First-principles data

[DFT-r2SCAN] In2 Se2 Te1 (space group P3m1, no. 156): m*_e along the lightest axis = 0.14 m0, effective electron mass m_n* in the direction of largest mass = 0.15 m0, electron effective mass for density of states calculations = 0.14 m0, energy of the next band above the CBM at the same k-point, relative to the CBM = 1.71 eV, minimum energy separation to the next conduction band for states near the CBM = 1.59 eV, m_h* along the lightest direction = 0.99 m0
[r2SCAN+rVV10] As1 Au2 K5 O4 (space group P-42m, no. 111): m*_e along the lightest axis = 0.41 m0, effective electron mass m_n* in the direction of largest mass = 0.58 m0, electron effective mass for density of states calculations = 0.51 m0, energy of the next band above the CBM at the same k-point, relative to the CBM = 1.68 eV, minimum energy separation to the next conduction band for states near the CBM = 1.53 eV, abs(E_c↑ − E_c↓) = 0.00 eV